Computed values

| Crystal | Space group | Case | Method | Remark | d_min(Pd–Te), q = +1 [Å] |
|---|---|---|---|---|---|
| Bi3SbTe6 | R-3m | interstitial Pd, an ordered alloy | DD-RSH-CAM | this charge state isn't settled | 2.81 |